## V5Al4 [I4/mmm], (110) face, 12.2 Å thick film
HSE06 hybrid DFT results
work function: 4.68 eV

## ordered GaTe0.5S0.5 [Cm]
PET-OMAD-S+D3(BJ) (machine-learned potential) results
Voigt–Reuss–Hill shear modulus: 19.28 GPa
Hill-averaged Young's modulus: 49.03 GPa
Poisson's ratio ν_H in the Hill approximation: 0.272

## MgTb [Pm-3m]
mBEEF results
remark: doubtful: it includes the strain energy of another functional's geometry
enthalpy of formation: -0.04 eV/atom

## Np2NSb [R-3m]
DFT-LDA results
remark: doubtful: it relaxed to a cell whose proportions differ from the given one's by over 8%
electronic DOS in a window of about ±0.4 eV centered on the Fermi energy: 2.364 states/eV per atom
spin polarization near the Fermi level: 58.82 %
largest single-site spin moment (m_max): 2.326 Bohr magnetons